Relaxed structures from a DFT study of interstitial O near the interface of HfO2 on Si(001)

They can include metastable forms and reference structures, such as a clean host or a free molecule. Learned potentials proposed many of the starting structures, and made any amorphous part.

A periodic cell (H4Hf39O91Si104, charge -2), relaxed in r2SCAN:
238
Lattice="10.8885 0 0 0 10.8885 0 -0.3885 -0.5417 31.6355" pbc="T T T"
O 1.461 9.48 0.194
Si 7.801 3.303 0.28
O 1.271 4.247 0.283
Si 7.694 8.421 0.38
Si 0.218 10.529 0.426
Si 5.46 10.798 0.412
Si 2.449 3.134 0.554
Si 6 4.995 0.618
Si 0.072 5.326 0.634
Si 2.518 8.332 0.702
Si 6.788 1.497 1.628
Si 1.274 1.391 1.691
Si 9.401 9.503 1.7
Si 9.393 4.129 1.896
Si 4.117 4.155 1.854
Si 6.75 6.829 1.871
Si 4.042 9.607 1.896
Si 1.268 6.839 1.951
Si 8.087 0.07 3.042
Si 10.79 2.711 3.134
Si 2.623 0.092 3.168
Si 5.394 2.698 3.155
Si 2.708 5.486 3.219
Si 5.367 8.183 3.214
Si 10.722 8.197 3.197
Si 8.133 5.531 3.271
Si 9.429 1.367 4.504
Si 1.297 4.077 4.502
Si 6.712 4.112 4.532
Si 1.235 9.584 4.509
Si 6.76 9.586 4.487
Si 4.01 1.396 4.552
Si 3.994 6.854 4.6
Si 9.459 6.855 4.638
Si 5.364 0.006 5.881
Si 10.765 0.022 5.9
Si 2.639 2.748 5.906
Si 8.07 2.731 5.879
Si -0.052 5.441 5.902
Si 5.347 5.454 5.922
Si 2.588 8.208 5.899
Si 8.068 8.231 5.919
Si 1.252 1.383 7.246
Si 9.44 4.088 7.24
Si 3.981 9.545 7.244
Si 6.704 1.372 7.266
Si 3.978 4.102 7.297
Si 1.266 6.816 7.29
Si 6.707 6.841 7.257
Si 9.421 9.557 7.3
Si 2.609 0.011 8.594
Si 5.334 2.719 8.643
Si 10.78 2.732 8.619
Si 8.074 5.46 8.588
Si 5.314 8.167 8.618
Si 10.766 8.165 8.646
Si 8.043 0.011 8.66
Si 2.613 5.452 8.669
Si 3.936 1.352 9.992
Si 9.42 1.384 9.993
Si 1.231 4.074 10.02
Si 6.714 4.114 9.959
Si 3.988 6.809 10.021
Si 9.403 6.785 10.008
Si 1.265 9.535 9.97
Si 6.651 9.519 10.005
Si -0.092 0.011 11.326
Si 8.061 2.77 11.331
Si 5.264 -0.017 11.367
Si 2.581 2.695 11.385
Si -0.13 5.428 11.394
Si 5.346 5.416 11.365
Si 7.983 8.107 11.35
Si 2.601 8.171 11.351
Si 6.62 1.443 12.617
Si 9.389 9.511 12.581
Si 3.972 4.05 12.718
Si 1.274 6.788 12.716
Si 1.224 1.34 12.787
Si 9.395 4.075 12.787
Si 6.657 6.743 12.801
Si 3.913 9.5 12.779
Si 8.008 0.048 13.81
Si 10.709 8.151 13.958
Si 5.296 2.698 14.128
Si 2.664 5.42 14.091
Si 5.238 8.089 14.135
Si 2.561 -0.029 14.186
Si -0.111 2.731 14.165
Si 8.017 5.372 14.207
Si 6.695 9.595 15.153
Si 9.256 1.32 15.309
Si 9.485 6.767 15.418
Si 1.134 9.421 15.433
Si 1.321 4.096 15.512
Si 3.976 1.303 15.556
Si 6.609 4.023 15.613
Si 3.937 6.726 15.637
Si 8.105 8.326 16.441
Si 10.33 10.59 16.567
Si 0.344 5.856 16.742
Si 1.995 7.615 16.662
Si 5.547 -0.03 16.755
Si 7.686 2.282 16.795
Si 2.899 2.941 16.888
Si 5.135 5.189 17.109
O 9.181 9.466 17.194
O 6.636 1.096 17.318
O 6.964 7.63 17.323
O 4.009 4.012 17.529
O 10.581 0.403 18.029
H 8.38 2.819 17.991
O 4.984 9.871 17.951
H 2.19 8.056 18.06
O -0.019 5.392 18.244
O 2.308 2.277 18.252
O 5.711 5.733 18.54
Hf 5.958 7.952 19.058
Hf 9.225 10.187 19.314
O 7.711 8.934 19.403
Hf 0.995 1.366 19.489
O 1.649 10.252 19.542
O 3.885 7.832 19.59
Hf 3.648 9.945 19.717
O 10.561 2.797 19.791
O 8.063 0.845 19.865
O 4.324 1.006 19.929
O 8.56 6.097 19.865
O 5.959 2.975 20.039
Hf 10.095 4.813 19.996
Hf 3.942 3.108 20.325
O 10.095 8.696 20.32
O 2.46 4.491 20.538
Hf 6.813 4.901 20.487
O 5.474 9.652 20.604
O 8.492 3.725 20.691
O 10.466 0.334 20.768
Hf 6.235 0.789 20.77
O 6.503 7.08 20.756
O 2.086 1.922 21.1
O 4.794 4.998 21.105
Hf 3.306 6.562 21.184
Hf 8.362 7.822 21.203
Hf 9.188 1.941 21.406
Hf 0.833 9.524 21.503
O 0.311 5.243 21.573
O 1.5 7.59 21.622
O 2.934 10.006 21.637
O 7.594 9.853 21.883
O 7.268 1.854 22.169
O 4.079 2.787 22.325
Hf 1.606 3.783 22.348
O 4.402 7.619 22.342
O 9.11 6.326 22.443
O 6.881 4.918 22.513
O 5.187 0.365 22.649
O -0.261 2.783 22.57
Hf 3.122 0.785 22.809
Hf 5.672 9.064 22.792
O 10.172 8.702 22.881
O 3.007 5.379 22.975
Hf 0.123 6.713 23.075
O 1.057 -0.226 23.206
O 9.239 0.695 23.344
Hf 5.014 4.475 23.3
O 7.397 7.936 23.259
O 1.991 2.226 23.72
Hf 8.597 9.716 23.767
Hf 7.813 5.984 24.047
Hf 0.16 1.439 24.127
Hf 6.663 1.421 24.056
O 0.804 4.979 24.107
O 6.152 3.264 24.429
O 1.587 7.664 24.393
O 6.656 10.29 24.441
O 3.188 -0.325 24.54
O 5.677 5.985 24.513
O 4.904 8.593 24.76
O 9.886 6.602 24.9
Hf 2.562 5.893 25.01
O 3.636 4.146 25.111
O 8.521 4.384 25.171
Hf 1.575 9.475 25.375
O 4.98 1.335 25.489
O 0.168 2.801 25.603
O 7.944 1.421 25.65
O 8.854 9.519 25.728
O 0.607 0.304 25.799
Hf 10.42 4.731 25.928
O 7.578 6.995 25.864
Hf 4.684 10.269 25.935
Hf 5.592 7.247 26.108
Hf 4.192 2.881 26.525
O 3.598 6.805 26.475
Hf 7.594 3.23 26.649
O 1.335 5.601 26.596
Hf 9.332 7.605 26.692
O 5.748 4.134 26.826
O 0.294 8.57 26.828
O 2.984 9.42 26.831
O 6.172 9.195 27.034
Hf 7.935 -0.205 27.257
Hf 0.33 1.769 27.416
O 2.317 2.661 27.374
O 9.531 3.206 27.373
O 9.748 5.831 27.575
O 6.936 1.621 27.831
O 4.351 0.338 27.898
O 9.721 0.4 27.893
O 6.048 6.733 28.108
Hf 2.198 6.626 28.167
O 8.79 8.824 28.252
O 3.604 5.189 28.497
O 1.341 0.169 28.558
O 7.572 4.272 28.576
O 4.601 2.898 28.713
Hf -0.135 9.657 28.731
Hf 5.636 4.874 28.799
Hf 3.085 9.921 28.876
O 0.356 2.937 29.12
O 1.607 8.457 29.073
O 6.894 -0.448 29.165
Hf 2.337 3.624 29.191
Hf 6.377 8.464 29.187
Hf 5.617 1.175 29.256
O 4.389 8.475 29.265
Hf 9.456 4.085 29.352
O 1.327 5.379 29.357
O 7.523 7.369 30.499
O 4.408 -0.045 30.635
O 10.191 10.207 30.557
O 2.729 2.397 30.729
O 8.518 2.851 30.669
O 5.305 4.971 30.745
H 6.246 2.277 30.79
O 9.878 5.291 30.904
H 2.779 7.116 31.184
O 6.139 9.049 31.574

A periodic cell (H4Hf39O91Si104, charge -1, net moment 1 μB), relaxed in r2SCAN:
238
Lattice="10.8885 0 0 0 10.8885 0 -0.3885 -0.5417 31.6355" pbc="T T T"
O 6.66 9.651 0.012
Si 7.83 3.352 0.166
O 1.566 9.509 0.155
O 1.368 4.3 0.253
Si 7.789 8.445 0.384
Si 0.294 10.522 0.406
Si 5.639 10.871 0.524
Si 2.502 3.131 0.555
Si 6.065 5.067 0.641
Si 0.169 5.373 0.639
Si 2.615 8.363 0.686
Si 1.327 1.395 1.688
Si 6.976 1.541 1.714
Si 9.507 9.494 1.712
Si 4.199 4.14 1.845
Si 6.838 6.873 1.893
Si 4.139 9.637 1.902
Si 9.518 4.197 1.973
Si 1.375 6.869 1.976
Si 8.222 0.064 3.087
Si 2.691 0.1 3.167
Si -0.03 2.69 3.162
Si 5.495 2.718 3.174
Si 2.801 5.487 3.222
Si 5.43 8.202 3.235
Si 10.81 8.2 3.22
Si 8.172 5.551 3.306
Si 4.088 1.398 4.548
Si 1.371 4.093 4.506
Si 1.312 9.596 4.528
Si 6.835 9.597 4.502
Si 9.515 1.365 4.561
Si 6.772 4.125 4.573
Si 4.069 6.859 4.617
Si 9.539 6.862 4.656
Si -0.041 0.02 5.937
Si 5.429 0.01 5.891
Si 2.708 2.747 5.906
Si 8.132 2.733 5.906
Si 0.012 5.438 5.917
Si 2.652 8.209 5.912
Si 8.131 8.232 5.931
Si 5.407 5.466 5.953
Si 1.325 1.391 7.266
Si 6.756 1.375 7.283
Si 4.029 4.107 7.309
Si 9.499 4.092 7.258
Si 1.322 6.821 7.302
Si 6.768 6.851 7.278
Si 4.041 9.548 7.254
Si 9.48 9.558 7.316
Si 2.666 0.009 8.609
Si -0.053 2.732 8.632
Si 8.126 5.461 8.603
Si 5.364 8.17 8.632
Si 8.091 0.007 8.671
Si 5.378 2.718 8.654
Si 2.659 5.452 8.681
Si -0.075 8.161 8.66
Si 3.981 1.353 10.007
Si 9.464 1.385 10
Si 1.273 4.077 10.034
Si 6.755 4.116 9.967
Si 4.029 6.811 10.029
Si 9.447 6.786 10.022
Si 1.308 9.537 9.979
Si 6.693 9.523 10.02
Si -0.057 0.008 11.332
Si 8.093 2.764 11.336
Si 5.298 -0.02 11.381
Si 2.616 2.692 11.395
Si -0.096 5.424 11.406
Si 5.379 5.413 11.371
Si 8.017 8.103 11.36
Si 2.634 8.168 11.359
Si 6.645 1.444 12.625
Si 9.416 9.513 12.584
Si 4.001 4.05 12.725
Si 1.301 6.788 12.725
Si 1.252 1.338 12.793
Si 9.421 4.071 12.793
Si 6.683 6.741 12.807
Si 3.938 9.499 12.788
Si 8.026 0.041 13.812
Si -0.16 8.151 13.96
Si 5.313 2.694 14.137
Si 2.685 5.413 14.096
Si 5.255 8.081 14.138
Si 2.579 -0.033 14.195
Si -0.091 2.722 14.169
Si 8.033 5.363 14.209
Si 6.702 9.594 15.153
Si 9.266 1.316 15.307
Si 9.492 6.768 15.41
Si 1.144 9.42 15.44
Si 1.332 4.093 15.514
Si 3.984 1.304 15.567
Si 6.622 4.018 15.62
Si 3.948 6.723 15.64
Si 8.102 8.316 16.438
Si 10.324 10.579 16.564
Si 0.346 5.857 16.729
Si 2 7.61 16.659
Si 5.55 -0.035 16.758
Si 7.696 2.273 16.798
Si 2.899 2.941 16.9
Si 5.138 5.183 17.106
O 9.176 9.455 17.196
O 6.646 1.085 17.321
O 6.96 7.625 17.323
O 4.014 4.007 17.551
O 10.549 0.407 18.024
H 8.391 2.804 17.994
O 4.975 9.868 17.954
H 2.181 8.049 18.059
O -0.041 5.395 18.226
O 2.311 2.295 18.282
O 5.71 5.733 18.538
Hf 5.928 7.957 19.041
Hf 9.184 10.189 19.303
O 7.666 8.946 19.407
Hf 0.95 1.361 19.47
O 1.606 10.245 19.534
O 3.85 7.83 19.574
Hf 3.607 9.941 19.704
O 10.515 2.793 19.774
O 8.017 0.838 19.869
O 4.267 1.003 19.924
O 8.521 6.109 19.854
O 5.902 2.97 20.032
Hf 10.049 4.813 19.959
Hf 3.875 3.112 20.254
O 10.05 8.696 20.306
O 2.392 4.491 20.503
Hf 6.761 4.909 20.46
O 8.438 3.728 20.65
O 5.418 9.659 20.611
O 10.424 0.333 20.77
Hf 6.18 0.812 20.769
O 6.458 7.089 20.752
O 2.019 1.908 21.087
O 4.731 5.005 21.054
Hf 3.247 6.557 21.146
Hf 8.32 7.815 21.195
Hf 9.134 1.954 21.376
O 0.247 5.229 21.548
Hf 0.781 9.514 21.486
O 1.434 7.583 21.596
O 2.878 10.013 21.631
O 7.524 9.85 21.9
O 7.232 1.876 22.158
O 3.98 2.81 22.272
Hf 1.557 3.763 22.313
O 4.339 7.61 22.319
O 9.035 6.305 22.437
O 6.811 4.918 22.491
O 5.152 0.399 22.639
O 10.572 2.766 22.558
Hf 3.101 0.805 22.77
Hf 5.609 9.054 22.766
O 2.941 5.373 22.941
O 10.082 8.679 22.854
Hf 0.053 6.691 23.041
Hf 4.941 4.472 23.247
O 0.981 -0.306 23.253
O 7.325 7.925 23.269
O 9.142 0.698 23.377
O 1.932 2.2 23.697
Hf 8.529 9.695 23.753
Hf 7.727 5.966 24.041
Hf 0.102 1.419 24.106
Hf 6.684 1.44 24.067
O 0.742 4.963 24.069
O 6.013 3.233 24.364
O 1.526 7.648 24.358
O 3.167 -0.306 24.511
O 5.593 5.96 24.51
O 6.558 10.303 24.461
O 4.84 8.546 24.746
O 9.806 6.582 24.873
Hf 2.509 5.887 24.965
O 3.56 4.131 25.095
O 8.424 4.361 25.186
Hf 1.522 9.488 25.275
O 4.989 1.329 25.526
O 0.093 2.78 25.572
O 7.905 1.451 25.711
O 8.756 9.516 25.719
O 0.574 0.305 25.793
Hf 10.352 4.712 25.865
O 7.496 6.964 25.878
Hf 4.692 10.252 25.873
Hf 5.513 7.216 26.114
Hf 4.174 2.884 26.484
O 1.258 5.557 26.514
O 3.519 6.717 26.52
Hf 9.267 7.616 26.646
O 2.963 9.35 26.74
Hf 7.593 3.254 26.775
O 5.724 4.151 26.84
O 0.218 8.592 26.754
O 6.106 9.17 27.036
Hf 7.874 -0.178 27.256
Hf 0.284 1.742 27.394
O 2.281 2.632 27.359
O 9.563 3.26 27.391
O 9.701 5.848 27.559
O 4.297 0.309 27.892
O 9.675 0.38 27.883
O 6.926 1.664 27.908
Hf 2.048 6.497 28.132
O 5.92 6.746 28.146
O 8.74 8.807 28.241
O 1.298 0.105 28.518
O 7.589 4.329 28.645
O 4.543 2.918 28.702
O 3.466 5.221 28.738
Hf -0.21 9.621 28.694
Hf 2.986 9.811 28.692
Hf 5.611 4.874 28.818
O 1.537 8.337 28.987
O 6.856 -0.435 29.131
O 0.99 5.175 29.146
O 0.314 2.78 29.172
Hf 2.269 3.525 29.188
Hf 6.364 8.481 29.199
Hf 5.511 1.15 29.252
Hf 9.646 4.266 29.3
O 4.409 8.644 29.421
O 7.543 7.39 30.497
O 10.21 10.156 30.552
O 2.737 2.332 30.723
O 8.662 3.007 30.736
O 4.632 0.163 30.836
H 6.329 2.315 30.777
O 5.366 5.009 30.768
O 9.943 5.403 30.965
H 2.839 7.107 31.168

A periodic cell (H4Hf39O91Si104), relaxed in r2SCAN:
238
Lattice="10.8885 0 0 0 10.8885 0 -0.3885 -0.5417 31.6355" pbc="T T T"
O 1.335 4.249 0.204
O 1.386 9.401 0.151
Si 7.665 8.388 0.36
Si 0.185 10.5 0.389
Si 5.362 10.692 0.417
Si 2.458 3.089 0.516
Si 7.185 3.075 0.591
Si 0.146 5.3 0.64
O 8.795 3.297 0.678
Si 5.793 5.018 0.712
Si 2.454 8.272 0.674
Si 1.264 1.343 1.658
Si 9.355 9.484 1.676
Si 6.488 1.288 1.874
Si 3.988 4.113 1.941
Si 9.547 4.112 1.933
Si 6.731 6.802 1.877
Si 3.967 9.511 1.882
Si 1.237 6.828 1.977
Si 8.053 -0.006 3.098
Si 2.575 0.028 3.157
Si 10.813 2.618 3.187
Si 8.084 5.436 3.238
Si 5.324 8.131 3.22
Si 10.652 8.164 3.192
Si 5.217 2.655 3.297
Si 2.619 5.462 3.281
Si 9.393 1.314 4.534
Si 1.181 9.534 4.511
Si 6.704 9.525 4.519
Si 3.882 1.314 4.638
Si 1.247 4.035 4.564
Si 6.662 4.052 4.554
Si 3.957 6.814 4.624
Si 9.405 6.783 4.621
Si 5.317 -0.043 5.912
Si 10.724 -0.035 5.922
Si 8.034 2.687 5.899
Si 5.308 5.411 5.942
Si 10.778 5.404 5.929
Si 2.546 8.174 5.91
Si 8.02 8.157 5.925
Si 2.559 2.698 5.978
Si 1.181 1.333 7.294
Si 6.665 1.329 7.281
Si 3.941 4.057 7.318
Si 9.389 4.051 7.265
Si 1.227 6.779 7.3
Si 6.662 6.794 7.281
Si 3.933 9.502 7.269
Si 9.377 9.495 7.304
Si 2.57 -0.025 8.617
Si 10.727 2.7 8.649
Si 8.034 5.425 8.611
Si 5.274 8.13 8.635
Si 8.01 -0.036 8.665
Si 5.304 2.682 8.66
Si 2.579 5.419 8.679
Si 10.733 8.127 8.659
Si 3.905 1.32 10.005
Si 9.376 1.345 10.01
Si 1.198 4.043 10.03
Si 6.68 4.08 9.976
Si 3.952 6.775 10.034
Si 9.373 6.752 10.02
Si 1.231 9.5 9.985
Si 6.617 9.486 10.013
Si -0.118 -0.013 11.334
Si 8.031 2.741 11.344
Si 5.239 -0.044 11.375
Si 2.557 2.672 11.391
Si 5.318 5.391 11.374
Si 10.735 5.404 11.402
Si 2.575 8.145 11.362
Si 7.957 8.082 11.355
Si 6.59 1.421 12.623
Si 9.364 9.489 12.581
Si 3.947 4.028 12.723
Si 1.251 6.765 12.723
Si 1.204 1.318 12.79
Si 9.376 4.051 12.791
Si 6.634 6.722 12.804
Si 3.892 9.479 12.786
Si 7.992 0.035 13.805
Si 10.694 8.14 13.954
Si 5.277 2.686 14.132
Si 2.652 5.405 14.094
Si 5.224 8.074 14.139
Si 2.548 -0.04 14.19
Si -0.12 2.716 14.167
Si 8.002 5.358 14.202
Si 6.685 9.584 15.148
Si 9.242 1.31 15.298
Si 9.472 6.757 15.407
Si 1.123 9.41 15.428
Si 1.315 4.083 15.514
Si 3.965 1.294 15.563
Si 6.599 4.011 15.607
Si 3.926 6.715 15.638
Si 8.108 8.327 16.429
Si 10.323 10.587 16.553
Si 5.551 -0.029 16.747
Si 0.338 5.856 16.716
Si 1.984 7.609 16.657
Si 7.684 2.279 16.788
Si 2.908 2.949 16.89
Si 5.141 5.19 17.101
O 9.176 9.47 17.193
O 6.638 1.092 17.324
O 6.971 7.634 17.32
O 4.027 4.006 17.566
O 10.574 0.416 18.014
H 8.383 2.82 17.979
O 4.994 9.876 17.955
H 2.161 8.043 18.06
O -0.023 5.404 18.224
O 2.343 2.309 18.286
O 5.727 5.743 18.529
Hf 5.959 7.983 19.027
Hf 9.211 10.217 19.298
O 7.699 8.969 19.397
Hf 0.978 1.383 19.455
O 1.652 10.277 19.53
O 3.89 7.869 19.565
Hf 3.656 9.98 19.695
O 10.556 2.823 19.775
O 8.559 6.135 19.837
O 8.064 0.881 19.873
O 4.311 1.041 19.922
O 5.954 2.997 20.021
Hf 10.095 4.842 19.961
Hf 3.921 3.15 20.197
O 10.095 8.728 20.293
Hf 6.809 4.939 20.436
O 2.457 4.537 20.474
O 8.484 3.759 20.647
O 5.467 9.705 20.612
O 6.499 7.113 20.739
O 10.466 0.362 20.773
Hf 6.226 0.872 20.767
O 4.792 5.042 21.04
O 2.064 1.948 21.065
Hf 3.312 6.597 21.124
Hf 8.365 7.834 21.163
Hf 9.187 1.992 21.374
O 0.325 5.263 21.536
Hf 0.837 9.563 21.468
O 1.498 7.628 21.568
O 2.93 10.052 21.625
O 7.598 9.886 21.878
O 7.286 1.923 22.174
O 4.025 2.862 22.231
Hf 1.639 3.792 22.277
O 4.396 7.648 22.315
O 9.116 6.333 22.408
O 6.879 4.927 22.483
O 5.219 0.45 22.637
O -0.247 2.81 22.55
Hf 3.174 0.851 22.737
Hf 5.676 9.092 22.744
O 10.16 8.721 22.84
O 3.011 5.418 22.921
Hf 0.138 6.749 22.993
Hf 4.995 4.514 23.212
O 7.396 7.95 23.237
O 1.049 -0.261 23.252
O 9.203 0.754 23.384
O 2.016 2.244 23.677
Hf 8.598 9.743 23.707
Hf 7.813 5.993 24.009
Hf 0.185 1.465 24.083
Hf 6.761 1.476 24.087
O 0.839 5.024 24.052
O 1.613 7.714 24.333
O 5.968 3.236 24.389
O 6.651 10.342 24.429
O 3.271 -0.264 24.489
O 5.705 5.981 24.498
O 4.941 8.573 24.739
O 9.911 6.641 24.834
Hf 2.596 5.975 24.936
O 3.643 4.225 25.082
O 8.524 4.406 25.206
Hf 1.626 9.559 25.258
O 0.221 2.846 25.536
O 5.108 1.324 25.58
O 7.984 1.508 25.747
O 8.842 9.597 25.695
O 0.699 0.386 25.79
Hf 10.492 4.788 25.767
O 7.626 7.025 25.835
Hf 4.755 10.26 25.88
Hf 5.649 7.24 26.086
Hf 4.359 2.98 26.405
O 1.382 5.652 26.531
O 3.643 6.802 26.479
Hf 9.383 7.749 26.568
O 0.319 8.692 26.722
Hf 7.779 3.276 26.842
O 3.024 9.437 26.768
O 5.924 4.182 26.879
O 6.201 9.177 27.035
Hf 7.986 -0.147 27.287
O 2.47 2.689 27.335
Hf 0.454 1.814 27.358
O 9.754 3.372 27.36
O 9.864 5.972 27.516
O 4.426 0.3 27.897
O 9.791 0.48 27.857
O 7.056 1.684 27.983
Hf 2.303 6.646 28.101
O 6.097 6.713 28.105
O 8.866 8.883 28.207
O 1.408 0.199 28.538
O 4.698 2.942 28.717
O 3.645 5.272 28.672
Hf -0.099 9.705 28.679
O 7.8 4.303 28.759
Hf 3.091 9.896 28.782
Hf 5.826 4.872 28.869
Hf 10.059 4.61 29.039
O 1.611 8.435 28.987
O 0.503 2.952 29.103
O 6.906 -0.454 29.158
Hf 5.589 1.14 29.233
Hf 2.478 3.603 29.153
O 1.172 5.348 29.16
O 4.374 8.44 29.247
Hf 6.356 8.465 29.16
O 7.505 7.358 30.471
O 10.204 10.226 30.512
O 4.432 -0.044 30.646
H 6.59 2.212 30.744
O 2.826 2.392 30.721
O 5.315 4.903 30.789
O 9.833 5.164 30.939
H 2.697 7.032 31.156
O 6.11 9.02 31.573

A periodic cell (H4Hf39O91Si104), relaxed in r2SCAN:
238
Lattice="10.8885 0 0 0 10.8885 0 -0.3885 -0.5417 31.6355" pbc="T T T"
O 1.168 4.153 0.241
O 1.319 9.339 0.169
Si 7.65 8.437 0.359
Si 0.16 10.484 0.373
Si 5.344 10.723 0.392
Si 2.375 3.078 0.5
Si 10.858 5.207 0.602
Si 7.59 2.882 0.695
Si 2.386 8.213 0.684
Si 5.558 5.265 0.76
H 6.602 4.082 1.142
Si 1.225 1.321 1.653
Si 9.326 9.501 1.687
Si 6.488 1.265 1.914
Si 9.311 4.017 1.865
Si 3.883 4.108 1.944
Si 6.692 6.906 1.907
Si 3.918 9.515 1.855
Si 1.116 6.748 1.952
Si 8.007 -0.044 3.148
Si 10.719 2.61 3.127
Si 2.539 0.026 3.152
Si 8.018 5.455 3.234
Si 10.615 8.159 3.184
Si 5.2 2.687 3.278
Si 2.536 5.459 3.293
Si 5.259 8.177 3.252
Si 9.35 1.315 4.534
Si 1.163 4.013 4.539
Si 1.148 9.53 4.503
Si 3.856 1.327 4.611
Si 6.615 4.077 4.561
Si 3.898 6.816 4.617
Si 9.356 6.793 4.612
Si 6.657 9.52 4.566
Si 5.277 -0.019 5.921
Si 10.695 -0.032 5.913
Si 2.512 2.696 5.949
Si 7.995 2.698 5.894
Si 5.258 5.426 5.944
Si 10.729 5.405 5.916
Si 7.98 8.148 5.943
Si 2.506 8.181 5.913
Si 1.155 1.329 7.285
Si 6.634 1.343 7.284
Si 3.894 4.058 7.302
Si 9.354 4.056 7.263
Si 1.188 6.779 7.29
Si 6.624 6.791 7.291
Si 3.9 9.51 7.267
Si 9.348 9.5 7.299
Si 2.545 -0.02 8.617
Si 10.704 2.704 8.637
Si 8.004 5.427 8.614
Si 5.248 8.142 8.634
Si 7.986 -0.025 8.659
Si 5.27 2.696 8.653
Si 2.547 5.424 8.67
Si 10.706 8.133 8.654
Si 3.885 1.325 10.001
Si 9.36 1.349 10.002
Si 1.176 4.046 10.022
Si 6.654 4.083 9.975
Si 3.93 6.778 10.025
Si 9.351 6.758 10.015
Si 1.21 9.501 9.982
Si 6.599 9.493 10.009
Si -0.131 -0.007 11.329
Si 8.018 2.748 11.336
Si 5.228 -0.034 11.369
Si 2.542 2.68 11.385
Si 5.302 5.402 11.37
Si 10.721 5.411 11.394
Si 7.944 8.091 11.352
Si 2.562 8.151 11.357
Si 6.587 1.425 12.617
Si 9.357 9.493 12.578
Si 3.939 4.033 12.716
Si 1.245 6.767 12.715
Si 1.196 1.323 12.784
Si 9.368 4.057 12.783
Si 6.626 6.729 12.799
Si 3.887 9.484 12.777
Si 7.995 0.045 13.801
Si 10.694 8.144 13.948
Si 5.279 2.694 14.12
Si 2.652 5.414 14.087
Si 5.224 8.085 14.134
Si 2.55 -0.032 14.178
Si -0.122 2.727 14.159
Si 8.002 5.368 14.195
Si 6.695 9.589 15.141
Si 9.249 1.318 15.296
Si 9.481 6.758 15.404
Si 1.131 9.413 15.414
Si 3.976 1.297 15.547
Si 1.322 4.086 15.505
Si 6.605 4.018 15.595
Si 3.932 6.722 15.631
Si 8.127 8.337 16.422
Si 10.345 10.598 16.543
Si 5.565 -0.023 16.737
Si 0.353 5.859 16.712
Si 1.994 7.617 16.651
Si 7.691 2.289 16.783
Si 2.926 2.952 16.874
Si 5.155 5.198 17.093
O 9.198 9.479 17.179
O 6.645 1.103 17.315
O 6.99 7.64 17.31
O 4.04 4.013 17.539
O 5.016 9.877 17.94
O 10.619 0.414 18.004
H 8.391 2.836 17.971
H 2.177 8.052 18.054
O 0.011 5.403 18.221
O 2.369 2.293 18.257
O 5.748 5.744 18.518
Hf 5.997 7.982 19.03
Hf 9.265 10.211 19.292
O 7.75 8.964 19.385
Hf 1.031 1.383 19.455
O 1.701 10.275 19.522
O 3.932 7.863 19.562
Hf 3.703 9.978 19.69
O 10.61 2.825 19.77
O 8.606 6.13 19.823
O 8.123 0.88 19.857
O 4.376 1.034 19.916
O 6.017 2.998 19.998
Hf 10.145 4.842 19.968
Hf 3.995 3.139 20.226
O 10.147 8.722 20.287
Hf 6.863 4.929 20.429
O 2.528 4.53 20.481
O 5.52 9.687 20.594
O 8.541 3.759 20.653
O 6.548 7.102 20.727
O 10.522 0.359 20.761
Hf 6.29 0.84 20.758
O 2.136 1.953 21.056
O 4.858 5.03 21.056
Hf 3.379 6.591 21.133
Hf 8.413 7.829 21.146
Hf 9.244 1.985 21.37
O 0.392 5.27 21.529
Hf 0.896 9.563 21.462
O 1.566 7.63 21.567
O 2.987 10.049 21.617
O 7.644 9.899 21.862
O 7.334 1.916 22.157
O 4.128 2.833 22.25
Hf 1.695 3.797 22.275
O 4.455 7.654 22.319
O 9.184 6.343 22.389
O -0.188 2.817 22.539
O 6.947 4.931 22.477
O 5.279 0.419 22.628
Hf 3.232 0.839 22.745
O 10.234 8.732 22.836
Hf 5.727 9.097 22.759
O 3.09 5.402 22.931
Hf 0.208 6.76 22.988
O 1.125 -0.248 23.235
Hf 5.076 4.497 23.234
O 7.461 7.96 23.218
O 9.285 0.747 23.331
O 2.077 2.248 23.664
Hf 8.662 9.752 23.687
O 0.911 5.03 24.041
Hf 7.88 6.008 23.989
Hf 0.246 1.466 24.07
Hf 6.808 1.476 24.068
O 1.69 7.709 24.336
O 6.126 3.274 24.426
O 6.731 10.344 24.438
O 3.335 -0.277 24.484
O 5.762 5.997 24.485
O 5.006 8.587 24.749
O 9.982 6.656 24.815
Hf 2.674 5.964 24.944
O 3.73 4.208 25.1
O 8.608 4.429 25.164
Hf 1.699 9.556 25.259
O 5.135 1.34 25.51
O 0.292 2.853 25.519
O 8.09 1.519 25.674
Hf 10.566 4.796 25.744
O 8.932 9.603 25.672
O 0.757 0.384 25.775
O 7.691 7.028 25.823
Hf 4.814 10.282 25.905
Hf 5.711 7.242 26.084
Hf 4.412 2.951 26.443
O 1.455 5.647 26.532
O 3.703 6.816 26.485
Hf 9.448 7.761 26.549
O 0.399 8.684 26.732
Hf 7.813 3.295 26.751
O 3.086 9.467 26.772
O 5.956 4.206 26.886
O 6.278 9.172 27.021
Hf 8.055 -0.139 27.249
Hf 0.499 1.82 27.339
O 2.516 2.7 27.323
O 9.786 3.367 27.318
O 9.93 5.978 27.478
O 9.85 0.485 27.84
O 7.079 1.683 27.85
O 4.531 0.335 27.899
Hf 2.361 6.686 28.109
O 6.152 6.712 28.109
O 8.942 8.883 28.189
O 1.465 0.227 28.532
O 4.739 2.964 28.715
O 7.86 4.327 28.688
O 3.699 5.317 28.713
Hf -0.018 9.707 28.665
Hf 3.196 9.989 28.789
Hf 5.899 4.862 28.866
Hf 10.092 4.613 28.979
O 1.692 8.476 29.006
O 6.997 -0.441 29.13
O 0.543 2.979 29.069
Hf 2.524 3.637 29.125
Hf 6.406 8.492 29.122
O 1.214 5.375 29.157
O 4.436 8.475 29.229
Hf 5.791 1.231 29.308
O 7.503 7.379 30.489
O 10.226 10.239 30.494
O 4.438 -0.012 30.624
O 2.785 2.459 30.73
O 6.878 2.16 30.778
O 5.362 4.847 30.826
O 9.765 5.143 30.876
H 2.658 6.984 31.172
O 6.112 9.069 31.579
